Calculated properties

crystal & case & functional & remark & result \\
\hline
HBr on hydroxylated monoclinic HfO2(-111) with 2.3 terminal and 2.3 bridging OH per nm² & undissociated, 0.76 molecules/nm² & ωB97M-V//r2SCAN+rVV10 & not checked against measurements; at best metastable, as a reacted form is lower in r2SCAN+rVV10 & E_ad (negative values indicate attraction to the surface) -0.55 eV \\
COS adsorbed on α-quartz SiO2(0001) with 9.7 geminal silanols per nm² & coverage 0.70 per nm², intact & RPBE-D3//r2SCAN+rVV10 & the same calculation in r2SCAN+rVV10 missed its lab check & E_ad (negative values indicate attraction to the surface) -0.20 eV \\
NiCp2 adsorbed on hydroxylated α-Al2O3(0001), with 15.3 bridging OH per nm² & coverage 0.73 per nm², intact & rev-vdW-DF2//r2SCAN+rVV10 & not checked against measurements & E_ad (negative values indicate attraction to the surface) -0.65 eV \\
trifluoroacetylacetone (enol) adsorbed on Ru(0001), with a full layer of H in fcc hollows & coverage 0.99 per nm², intact & r2SCAN+rVV10 & not checked against measurements & E_ad (negative values indicate attraction to the surface) -0.69 eV \\
HNMe2 adsorbed on Si(111), with one Cl on each top Si atom & undissociated, 0.87 molecules/nm² & rev-vdW-DF2//r2SCAN+rVV10 & not checked against measurements & E_ad (negative values indicate attraction to the surface) -0.24 eV \\
W(CO)6 adsorbed on fluorinated wurtzite ZnO(10-10), with 11.9 F per nm² & coverage 0.75 per nm², intact & r2SCAN+rVV10 & not checked against measurements; the surface is metastable, as it has a lower form & E_ad (negative values indicate attraction to the surface) -0.76 eV \\
C2H4 adsorbed on the Mo(321) surface & - & optB88-vdW//rev-vdW-DF2 & the same calculation in rev-vdW-DF2 missed its lab check & adsorption energy, with more negative values meaning stronger binding -1.61 eV; E_f (vs. CH4(g), H2(g)) 0.70 eV \\
Al(acac)Cl2 adsorbed on Al/Ir-terminated IrAl(110) & acac: acetylacetonate & optB88-vdW//rev-vdW-DF2 & the same calculation in rev-vdW-DF2 missed its lab check; some starts fell apart, so it may be short-lived & adsorption energy, with more negative values meaning stronger binding -1.79 eV; ΔE_f (vs. Al(s), CH4(g), H2O(g), HCl(g), H2(g)) -1.11 eV \\
H2S on β-Si3N4(0001) with 6.0 F and 6.0 NH per nm² & undissociated, 0.67 molecules/nm² & RPA+rSE@PBEsol//r2SCAN+rVV10 & not checked against measurements & E_ad (negative values indicate attraction to the surface) -0.28 eV \\